Computed values

With r²SCAN with half a core hole, we obtain for an O atom (neighbours Ga at 1.85 Å (which has 4 O), In at 2.02 Å (5 O), Zn at 2.07 Å (4 O)) in amorphous InGaZnO4 of low density (4.75 g/cm³) (defect-free, quenched sample 7, 1 eV broadening, energy scale calibrated to ZnO's measured peak) (remark: not checked against measurements; a learned potential made the glass) a peak cross-section of the O K-edge absorption (1st of 2 peaks) of 1.26 Mb and a peak cross-section of the O K-edge absorption (2nd of 2 peaks) of 0.90 Mb. Calculations on an O atom (neighbours Ga at 1.84 Å (which has 4 O), Zn at 1.90 Å (4 O), Zn at 1.94 Å (4 O)) in amorphous gallium zinc oxide with an atomic Ga:Zn ratio of 1:1 (defect-free quenched configuration #8, spectral broadening 1 eV, measured ZnO peak used as the energy calibration standard) with r²SCAN with a full core hole (remark: not checked against measurements; a learned potential made the glass) yield a peak cross-section of the O K-edge absorption (1st of 2 peaks) of 1.23 Mb and a peak cross-section of the O K-edge absorption (2nd of 2 peaks) of 0.49 Mb. Calculations on an O atom (of a hydroxyl; neighbours Ga at 1.84 Å (which has 4 O), Ga at 1.93 Å (5 O); H at 1.008 Å; 1.01 Å from the defect) at interstitial H (charge +1; as a hydroxyl; nearest metals Ga at 2.3 Å, Ga at 2.5 Å, Ga at 2.5 Å, Ga at 2.7 Å and Zn at 2.8 Å) in amorphous gallium zinc oxide with an atomic Ga:Zn ratio of 2:1 (convolved with a 1 eV broadening function, energies calibrated on the observed peak of ZnO) with r²SCAN with half a core hole (remark: not checked against measurements; a learned potential made the glass; includes a lasting rearrangement of the glass) yield a peak cross-section of the O K-edge absorption (1st of 2 peaks) of 0.95 Mb and a peak cross-section of the O K-edge absorption (2nd of 2 peaks) of 1.44 Mb. Calculations on an O atom (neighbours Ga at 1.83 Å (which has 4 O), Ga at 1.88 Å (5 O), Ga at 2.03 Å (5 O)) in Ga₂O₃ in the amorphous state (defect-free quenched configuration #5, spectral broadening 1 eV, measured ZnO peak used as the energy calibration standard) with LAK with a full core hole on r²SCAN geometries (remark: not checked against measurements; a learned potential made the glass) yield a peak cross-section of the O K-edge absorption (1st of 3 peaks) of 0.97 Mb, a peak cross-section of the O K-edge absorption (2nd of 3 peaks) of 0.80 Mb and a peak cross-section of the O K-edge absorption (3rd of 3 peaks) of 0.44 Mb. With r²SCAN with half a core hole, we obtain for an O atom (neighbours Ga at 1.84 Å (which has 4 O), In at 2.08 Å (5 O), In at 2.27 Å (5 O)) in amorphous indium gallium oxide with an atomic In:Ga ratio of 1:2 (defect-free quenched configuration #7, spectral broadening 1 eV, measured ZnO peak used as the energy calibration standard) (remark: not checked against measurements; a learned potential made the glass) a peak cross-section of the O K-edge absorption (1st of 4 peaks) of 0.78 Mb, a peak cross-section of the O K-edge absorption (2nd of 4 peaks) of 0.80 Mb, a peak cross-section of the O K-edge absorption (3rd of 4 peaks) of 1.04 Mb and a peak cross-section of the O K-edge absorption (4th of 4 peaks) of 0.82 Mb. Calculations on an O atom (neighbours Ga at 1.78 Å (which has 4 O), Ga at 1.87 Å (5 O), Ga at 2.09 Å (6 O)) in amorphous gallium zinc oxide with an atomic Ga:Zn ratio of 5:1 (defect-free quenched configuration #7, spectral broadening 1 eV, measured ZnO peak used as the energy calibration standard) with LAK with a full core hole on r²SCAN geometries (remark: not checked against measurements; a learned potential made the glass) yield a peak cross-section of the O K-edge absorption (1st of 2 peaks) of 1.06 Mb and a peak cross-section of the O K-edge absorption (2nd of 2 peaks) of 0.79 Mb. Calculations on an O atom (neighbours In at 2.14 Å (which has 5 O), In at 2.15 Å (4 O), In at 2.16 Å (4 O); 1.53 Å from the defect) at an O vacancy (charge +2; the missing O was bonded to 4 In; nearest metals In at 1.7 Å, In at 2.5 Å, In at 2.7 Å, In at 2.7 Å and Zn at 3.5 Å) in amorphous indium zinc oxide with an atomic In:Zn ratio of 1:1 (convolved with a 1 eV broadening function, energies calibrated on the observed peak of ZnO) with r²SCAN with half a core hole (remark: not checked against measurements; a learned potential made the glass; the structure isn't a minimum in HSE06) yield a peak cross-section of the O K-edge absorption (1st of 3 peaks) of 1.41 Mb, a peak cross-section of the O K-edge absorption (2nd of 3 peaks) of 0.78 Mb and a peak cross-section of the O K-edge absorption (3rd of 3 peaks) of 0.47 Mb. With r²SCAN with a full core hole, we obtain for an O atom (neighbours Ga at 1.83 Å (which has 5 O), Ga at 1.93 Å (6 O), Zn at 2.10 Å (4 O), Ga at 2.12 Å (5 O); 3.88 Å from the defect) at an O vacancy (charge +2; the missing O was bonded to 1 In, 1 Ga and 1 Zn; nearest metals Zn at 2.2 Å, In at 2.4 Å, Ga at 2.7 Å, Ga at 3.2 Å and Ga at 3.8 Å) in amorphous In-Ga-Zn oxide (In:Ga:Zn = 1:4:1) (1 eV broadening, energy scale calibrated to ZnO's measured peak) (remark: not checked against measurements; a learned potential made the glass) a peak cross-section of the O K-edge absorption (1st of 3 peaks) of 1.12 Mb, a peak cross-section of the O K-edge absorption (2nd of 3 peaks) of 0.75 Mb and a peak cross-section of the O K-edge absorption (3rd of 3 peaks) of 0.58 Mb. Calculations on an O atom (neighbours Ga at 1.83 Å (which has 4 O), Zn at 2.06 Å (4 O), In at 2.14 Å (5 O), Zn at 2.16 Å (5 O); 2.58 Å from the defect) at an O vacancy (charge +2; the missing O was bonded to 2 In and 1 Ga; nearest metals In at 2.2 Å, Ga at 2.3 Å, In at 2.6 Å, In at 3.0 Å and Ga at 3.4 Å) in amorphous indium gallium zinc oxide with an atomic ratio of In:Ga:Zn = 3:2:1 (convolved with a 1 eV broadening function, energies calibrated on the observed peak of ZnO) with r²SCAN with half a core hole (remark: not checked against measurements; a learned potential made the glass) yield a peak cross-section of the O K-edge absorption (the only peak) of 1.25 Mb. Calculations on an O atom (neighbours Ga at 1.90 Å (which has 5 O), In at 2.03 Å (4 O), In at 2.04 Å (5 O)) in amorphous In-Ga oxide (In:Ga = 2:1) (defect-free, quenched sample 1, 1 eV broadening, energy scale calibrated to ZnO's measured peak) with r²SCAN with a full core hole (remark: not checked against measurements; a learned potential made the glass) yield a peak cross-section of the O K-edge absorption (1st of 4 peaks) of 0.95 Mb, a peak cross-section of the O K-edge absorption (2nd of 4 peaks) of 0.84 Mb, a peak cross-section of the O K-edge absorption (3rd of 4 peaks) of 0.44 Mb and a peak cross-section of the O K-edge absorption (4th of 4 peaks) of 0.49 Mb. Calculations on an O atom (neighbours Ga at 1.83 Å (which has 4 O), Ga at 1.85 Å (5 O), Zn at 1.97 Å (4 O), Ga at 2.31 Å (4 O); 3.03 Å from the defect) at an O vacancy (charge 0; the missing O was bonded to 1 In and 2 Ga; nearest metals Ga at 1.5 Å, Ga at 1.6 Å, In at 2.3 Å, Zn at 2.9 Å and Zn at 2.9 Å) in amorphous indium gallium zinc oxide with an atomic ratio of In:Ga:Zn = 1:2:1 (convolved with a 1 eV broadening function, energies calibrated on the observed peak of ZnO) with LAK with a full core hole on r²SCAN geometries (remark: not checked against measurements; a learned potential made the glass) yield a peak cross-section of the O K-edge absorption (the only peak) of 1.04 Mb. Calculations on an O atom (of a hydroxyl; neighbours In at 2.08 Å (which has 5 O), In at 2.10 Å (5 O); H at 0.997 Å; 1.0 Å from the defect) at interstitial H (charge +1; as a hydroxyl; nearest metals Zn at 2.5 Å, In at 2.6 Å, In at 2.7 Å, In at 3.1 Å and Zn at 3.1 Å) in amorphous indium zinc oxide with an atomic In:Zn ratio of 2:1 (convolved with a 1 eV broadening function, energies calibrated on the observed peak of ZnO) with r²SCAN with half a core hole (remark: not checked against measurements; a learned potential made the glass; includes a lasting rearrangement of the glass) yield a peak cross-section of the O K-edge absorption (1st of 2 peaks) of 0.66 Mb and a peak cross-section of the O K-edge absorption (2nd of 2 peaks) of 1.56 Mb.